DFT results

Compound; System; Theory; Length of the Cl–H bond in the adsorbed state [Å]
HCl adsorbed on Al/Co-terminated CoAl(110); -; rev-vdW-DF2; 1.33
HCl adsorbate on a tetragonal MoSi2(112) slab with Si termination and a pre-existing Cl adlayer of 3.2 atoms nm⁻²; cell cross-section 1.24 nm^2; rev-vdW-DF2; 1.32